DFT results

DFT-r2SCAN predicts that tetragonal Pd5PbSe2 (I4/mmm) has a volume of 19.2 Å³ per atom.